Calculated properties

DFT (r2SCAN) predicts that Sc<sub>2</sub>Y<sub>3</sub>Ge<sub>3</sub> [P6<sub>3</sub>/mcm] (remark: the magnetic order is undecided) has a total magnetic moment per atom of 0.09 Bohr magnetons per atom.